DFT results

crystal, symmetry, case, theory, "d_min(Na–X) in bulk, X = any neighboring atom, charge state +1 [Å]", "net charge on the sodium atom from Löwdin population analysis, for the bulk defect with total charge +1 [e]"
ZnTe, "F-43m, #216", "Na_i at the 30° Zn-core Shockley partial, Burgers vector 1/6⟨112⟩, line along ⟨110⟩, glide plane (111), core structure: glide set, unreconstructed, one defect per 17.3 Å of line", r2SCAN, 2.83, 0.57